ZnInGaO4 (space group R3m), Hf on Zn's site, ordered model, charge +2, no free-carrier scattering, 1e20 defects/cm³ by PBEsol (partly with r2SCAN force constants) + T-matrix and Boltzmann transport (remark: the same calculation in r2SCAN missed its lab check on dopants that give free carriers; the defect's scattering is probably a little low; the real, disordered material conducts heat much less well) -> mean phonon-defect scattering rate at 0.5 THz (force-constant perturbation only) 0.012 ns⁻¹, mean phonon-defect scattering rate at 1 THz (force-constant perturbation only) 0.18 ns⁻¹, mean phonon-defect scattering rate at 1.5 THz (force-constant perturbation only) 1.1 ns⁻¹, mean phonon-defect scattering rate at 2 THz (force-constant perturbation only) 7.4 ns⁻¹, mean phonon-defect scattering rate at 3 THz (force-constant perturbation only) 23 ns⁻¹, mean phonon-defect scattering rate at 4 THz (force-constant perturbation only) 34 ns⁻¹
gas-phase dissociation TiCl3(OSiMe3) → TiCl2(OSiMe3) + Cl by B2GP-PLYP-D3(BJ)//ωB97X-D3(BJ) (remark: not checked against measurements) -> BDE(0 K) 4.16 eV
COOH on Rh(211) by rev-vdW-DF2 -> shortest O-Rh distance (adsorbate O, surface Rh) 2.11 Å, shortest C-Rh distance (adsorbate C, surface Rh) 1.97 Å, maximum O-C bond length within the adsorbate 1.34 Å, internal O-H bond length of the adsorbate 0.98 Å
cyclo[CH(SiH3)CHCHCHCH] on the Si termination of IrSi(011) (axis setting b < a < c) by detailed balance with unit sticking on r2SCAN+rVV10//rev-vdW-DF2 (remark: the same calculation in rev-vdW-DF2 missed its lab check on binding energies; some starts fell apart, so it may be short-lived) -> log10 k_des(200 °C) in s⁻¹ -2.6, log10 k_des(300 °C) in s⁻¹ 1.1, log10 k_des(400 °C) in s⁻¹ 3.7
gaseous CuCl(C2H4), name: chloro(ethylene)copper by binary-encounter-Bethe (BEB) theory on Hartree-Fock orbitals with an ωB97M-V threshold (remark: not checked against measurements; Hartree-Fock's electronic state may differ from DFT's) -> k_ion (Maxwellian electrons, kBT = 2 eV) 3.6e-16 m³/s, k_ion (Maxwellian electrons, kBT = 3 eV) 2.6e-15 m³/s, k_ion (Maxwellian electrons, kBT = 5 eV) 1.5e-14 m³/s, k_ion (Maxwellian electrons, kBT = 10 eV) 7.4e-14 m³/s
the reaction TaF* → Ta* + F* on Al-terminated Al3Ta(110) by harmonic transition-state theory on rev-vdW-DF2 (remark: this method missed its lab check on barriers) -> log10 of the forward rate constant in s⁻¹ at 200 °C 2.5, log10 of the forward rate constant in s⁻¹ at 300 °C 4.2, log10 of the forward rate constant in s⁻¹ at 400 °C 5.5, base-10 logarithm of the per-site reverse rate constant in s⁻¹ at 300 °C and unit coverages 10.2
c-silicon, Ni interstitial defect by hybrid DFT (HSE06) (remark: a lower state may be missing; a further charge may be stable; this method missed its lab check) -> only stable charge state q 0.00 e
gas-phase dissociative ionization e⁻ + GeF4(OMe2) → GeF3(OMe2)⁺ + F + 2 e⁻ by PBE0-D3(BJ)//ωB97X-D3(BJ) (remark: not checked against measurements) -> reaction threshold energy from thermochemistry at 0 K 12.10 eV